First-principles data

| formula | symmetry | theory | elastic constant (C11) [GPa] | elastic constant (C12) [GPa] | elastic constant (C13) [GPa] | elastic constant (C22) [GPa] | elastic constant (C23) [GPa] | elastic constant (C33) [GPa] |
|---|---|---|---|---|---|---|---|---|
| CaIrIn2 | Cmcm, no. 63 | r2SCAN meta-GGA | 102 | 55.8 | 88.0 | 99.6 | 50.6 | 108 |